When Mn5 O8 Sc2 (Cmmm, orthorhombic) is calculated with DFT-HSE06 (remark: the magnetic order is undecided), the site magnetic moment (max.) is 4.31 Bohr magnetons, the magnetic polarization J is 0.34 T and the E(lowest non-FM order) − E(FM) is -64 meV per magnetic atom.
When N2 Ta1 Ti1 (R3m, rhombohedral) is calculated with DFT-r2SCAN, the site magnetic moment (max.) is 0.35 Bohr magnetons, the magnetic polarization J is 0.00 T, the absolute spin polarisation at the Fermi level is 0.00 % and the E(lowest non-FM order) − E(FM) is -4.2 meV per magnetic atom.
When Te4 V1 (P4/mcc, tetragonal) is calculated with r2SCAN+rVV10, the site magnetic moment (max.) is 1.83 Bohr magnetons, the magnetic polarization J is 0.00 T and the E(lowest non-FM order) − E(FM) is -58 meV per magnetic atom.
When B2 Ir1 Mn2 (Cmmm, orthorhombic) is calculated with DFT-r2SCAN, the site magnetic moment (max.) is 2.83 Bohr magnetons, the magnetic polarization J is 0.00 T, the absolute spin polarisation at the Fermi level is 0.00 % and the E(lowest non-FM order) − E(FM) is -12 meV per magnetic atom.
When Al4 Au5 Ir9 Mn8 (P4/mmm, tetragonal) is calculated with DFT-r2SCAN, the site magnetic moment (max.) is 3.93 Bohr magnetons, the magnetic polarization J is 0.00 T, the absolute spin polarisation at the Fermi level is 0.00 % and the E(lowest non-FM order) − E(FM) is -105 meV per magnetic atom.
When KNi2O4 (P21/m) is calculated with r2SCAN+U (remark: the magnetic order is undecided), the site magnetic moment (max.) is 0.94 Bohr magnetons, the magnetic polarization J is 0.13 T and the E(lowest non-FM order) − E(FM) is 0.0 meV per magnetic atom.
When Ba2 O6 (C2/m, monoclinic) is calculated with DFT-r2SCAN (remark: the magnetic order is undecided), the site magnetic moment (max.) is 0.35 Bohr magnetons, the magnetic polarization J is 0.18 T, the absolute spin polarisation at the Fermi level is 100 % and the E(lowest non-FM order) − E(FM) is 1 meV per magnetic atom.
We ran HSEsol on Ga15 N15 O1 Tc1 (Cm, monoclinic) and found that its site magnetic moment (max.) is 2.72 Bohr magnetons, its magnetic polarization J is 0.00 T and its E(lowest non-FM order) − E(FM) is -2 meV per magnetic atom.
When Na4LiCu5O6F2 (P21/m) is calculated with r2SCAN+U (remark: the magnetic order is undecided), the site magnetic moment (max.) is 0.64 Bohr magnetons, the magnetic polarization J is 0.11 T, the absolute spin polarisation at the Fermi level is 84 % and the E(lowest non-FM order) − E(FM) is 0.0 meV per magnetic atom.
When Co2 Cu12 Te13 (P1, triclinic) is calculated with DFT-r2SCAN (remark: the magnetic order is undecided), the site magnetic moment (max.) is 2.08 Bohr magnetons, the magnetic polarization J is 0.00 T, the absolute spin polarisation at the Fermi level is 0.00 % and the E(lowest non-FM order) − E(FM) is -2 meV per magnetic atom.
When lanthanum monosilicide (Cmcm, orthorhombic) is calculated with DFT-r2SCAN (remark: the magnetic order is undecided), the site magnetic moment (max.) is 0.07 Bohr magnetons, the magnetic polarization J is 0.04 T and the absolute spin polarisation at the Fermi level is 18 %.
We ran DFT-r2SCAN on Br12 Na1 Sc6 Si1 (R-3, rhombohedral) and found that its site magnetic moment (max.) is 0.26 Bohr magnetons, its magnetic polarization J is 0.00 T and its E(lowest non-FM order) − E(FM) is -10 meV per magnetic atom.
We ran DFT-r2SCAN on Mg1 Pt6 V1 (Fm-3m, cubic) and found that its site magnetic moment (max.) is 1.35 Bohr magnetons, its magnetic polarization J is 0.06 T, its absolute spin polarisation at the Fermi level is 32 % and its E(lowest non-FM order) − E(FM) is 60 meV per magnetic atom.
We ran DFT-r2SCAN on Gd15 Mn1 O24 (C2, monoclinic) (remark: the magnetic order is undecided) and found that its site magnetic moment (max.) is 6.85 Bohr magnetons, its magnetic polarization J is 0.32 T and its E(lowest non-FM order) − E(FM) is -5 meV per magnetic atom.
We ran DFT-r2SCAN on K1 O4 Rh2 (Pmmn, orthorhombic) (remark: the magnetic order is undecided) and found that its site magnetic moment (max.) is 0.09 Bohr magnetons, its magnetic polarization J is 0.00 T, its absolute spin polarisation at the Fermi level is 2 % and its E(lowest non-FM order) − E(FM) is 1 meV per magnetic atom.
When Co1 Fe2 Nb2 Si1 (Cmcm, orthorhombic) is calculated with DFT-r2SCAN, the site magnetic moment (max.) is 2.49 Bohr magnetons, the magnetic polarization J is 0.00 T, the absolute spin polarisation at the Fermi level is 0.00 % and the E(lowest non-FM order) − E(FM) is -8 meV per magnetic atom.
When Pb3Ru3O10 (Imm2) is calculated with DFT-r2SCAN, the site magnetic moment (max.) is 1.18 Bohr magnetons, the magnetic polarization J is 0.01 T and the absolute spin polarisation at the Fermi level is 5 %.
We ran DFT-r2SCAN on TcPt3 (Pm-3m) (remark: the magnetic order is undecided) and found that its site magnetic moment (max.) is 2.23 Bohr magnetons, its magnetic polarization J is 0.63 T, its absolute spin polarisation at the Fermi level is 43 % and its E(lowest non-FM order) − E(FM) is 0.0 meV per magnetic atom.
We ran DFT-HSE06 on Au1 Ga5 O36 Sc18 (P-3, trigonal) and found that its site magnetic moment (max.) is 0.91 Bohr magnetons and its magnetic polarization J is 0.03 T.
When LiNb8O11 (P-3m1) is calculated with DFT-r2SCAN, the site magnetic moment (max.) is 0.74 Bohr magnetons, the magnetic polarization J is 0.00 T, the absolute spin polarisation at the Fermi level is 0.00 % and the E(lowest non-FM order) − E(FM) is -72 meV per magnetic atom.
When Sn4Os3O14 (Cmmm) is calculated with DFT-r2SCAN, the site magnetic moment (max.) is 0.76 Bohr magnetons, the magnetic polarization J is 0.01 T and the absolute spin polarisation at the Fermi level is 3 %.
When Al1 Co1 Nb10 O48 Sc10 Ta2 (P1, triclinic) is calculated with DFT-r2SCAN, the site magnetic moment (max.) is 2.89 Bohr magnetons, the magnetic polarization J is 0.00 T and the E(lowest non-FM order) − E(FM) is -2 meV per magnetic atom.
When Cr1 O24 Sr7 Ta4 V4 (P-42m, tetragonal) is calculated with r2SCAN+U (remark: the magnetic order is undecided), the site magnetic moment (max.) is 3.28 Bohr magnetons, the magnetic polarization J is 0.09 T and the E(lowest non-FM order) − E(FM) is -12.3 meV per magnetic atom.
When Fe6 Ta6 Ti1 (R-3m, rhombohedral) is calculated with DFT-r2SCAN, the site magnetic moment (max.) is 2.19 Bohr magnetons, the magnetic polarization J is 0.00 T, the absolute spin polarisation at the Fermi level is 0.00 % and the E(lowest non-FM order) − E(FM) is -21 meV per magnetic atom.
We ran r2SCAN+U on Au1 Co7 Mo8 O48 Sr16 (P-1, triclinic) (remark: the magnetic order is undecided) and found that its site magnetic moment (max.) is 2.62 Bohr magnetons, its magnetic polarization J is 0.09 T and its E(lowest non-FM order) − E(FM) is -12 meV per magnetic atom.
Measurements on V2O3 (R-3c) find an ordered moment of 1.2 μB (for V). We ran r2SCANh on corundum-type V2O3 (R-3c) (remark: the magnetic order is undecided) and found that its site magnetic moment (max.) is 1.45 Bohr magnetons, its magnetic polarization J is 0.00 T and its E(lowest non-FM order) − E(FM) is -29.3 meV per magnetic atom.
We ran DFT-r2SCAN on Ag1 Al1 Mn2 (P4/mmm, tetragonal) and found that its site magnetic moment (max.) is 3.87 Bohr magnetons, its magnetic polarization J is 0.00 T, its absolute spin polarisation at the Fermi level is 0.00 % and its E(lowest non-FM order) − E(FM) is -87 meV per magnetic atom.
We ran r2SCAN+U on Ni11 O32 V8 (P-1, triclinic) (remark: the magnetic order is undecided) and found that its site magnetic moment (max.) is 1.65 Bohr magnetons, its magnetic polarization J is 0.42 T, its absolute spin polarisation at the Fermi level is 100 % and its E(lowest non-FM order) − E(FM) is 3 meV per magnetic atom.
We ran DFT-r2SCAN on Cr1 Ga2 Pt4 (P-1, triclinic) and found that its site magnetic moment (max.) is 3.16 Bohr magnetons, its magnetic polarization J is 0.00 T, its absolute spin polarisation at the Fermi level is 0.00 % and its E(lowest non-FM order) − E(FM) is -204 meV per magnetic atom.
We ran DFT-r2SCAN on Li1 Nb7 O12 (P21/c, monoclinic) and found that its site magnetic moment (max.) is 0.14 Bohr magnetons and its magnetic polarization J is 0.00 T.
We ran DFT-r2SCAN on Cu3 Mn2 Rb6 S8 Se4 Ta1 (Fddd, orthorhombic) (remark: the magnetic order is undecided) and found that its site magnetic moment (max.) is 2.22 Bohr magnetons, its magnetic polarization J is 0.07 T and its E(lowest non-FM order) − E(FM) is 1 meV per magnetic atom.
We ran DFT-r2SCAN on Fe2 Si1 V1 (P42/mmc, tetragonal) and found that its site magnetic moment (max.) is 2.51 Bohr magnetons, its magnetic polarization J is 1.06 T, its absolute spin polarisation at the Fermi level is 8 % and its E(lowest non-FM order) − E(FM) is 140 meV per magnetic atom.